DFT results

When ScClBr2 (C2/m, monoclinic) is calculated with HSE06+D3, the V/N is 30.7 Å3/atom. When SrCdIn (Imm2, orthorhombic) is calculated with vdW-DF-cx, the calculated band gap is 0.00 eV. We ran r2SCAN+D3(BJ) on Bi2OS2 (P4/nmm, tetragonal) (sheared by +4.5% between the [001] and [100] axes) (remark: without LO-TO splitting) and found that its highest-frequency Γ mode without LO–TO splitting is 485 cm^-1. When Sc2PbTiO6 (R3, rhombohedral) (+3.6% biaxial strain parallel to (0001), zero out-of-plane strain) is calculated with r2SCAN (remark: without LO-TO splitting), the highest-frequency Γ mode without LO–TO splitting is 620 cm^-1.